First-principles data

| Compound | Space group | System | Functional | Pt-site substitutional solution enthalpy of Pd [eV] | Heat of solution of palladium on the platinum sublattice at the solubility limit [eV] | Pd_Pt defect relaxation volume ΔV_rel [Å3] | Pd–vacancy binding energy for Pd on the Pt site [eV] |
|---|---|---|---|---|---|---|---|
| platinum monoboride | R-3m | dilute Pd dopant | r2SCAN meta-GGA | -0.14 | 0.39 | -0.9 | 0.08 |